First-principles data

At the RPBE level, Si (space group Fd3̄m) ((110)[11̄0] shear loading, all other σij = 0) (remark: the same calculation in r2SCAN missed its lab check) shows an ideal shear strength (first peak of the true stress) of 8.79 GPa.